PBEsol run on Ir2In3 [No. 164], (0001) surface plane, 22.0 Å thick film finished: surface energy σ = 1.13 J/m²
HISS run on Fr2RbLuF6 [No. 225], (110) surface plane, 10.2 Å thick film (remark: doubtful: it includes the strain energy of another functional's geometry) finished: surface energy σ = 0.25 J/m²